First-principles data

| formula | case | functional | remark | core-level C 1s binding-energy shift (relative to C bonded to H, 2 C and Ru in gaseous Ru(EtCp)2, the lower in binding energy of 2 such, after adding the adsorbate-free surface's work function) [eV] |
|---|---|---|---|---|
| Ir(111), with a quarter layer of O in fcc hollows (2×2) | C atom (in C14H17Ru; bonded to H, 2 C and Ru; one of 8 alike) of the adsorbed product of the step Ru(EtCp)2 → C14H17Ru* + H* (Ru(EtCp)2 dissociates at a C-H bond of an ethyl's CH3), coverage 0.98 per nm² | PBEsol ΔSCF on r2SCAN+rVV10 geometries | not checked against measurements; the product may have lower forms; the hole is probably overscreened in this small cell; a charge-transfer final state, so the main line may lie higher | 0.13 |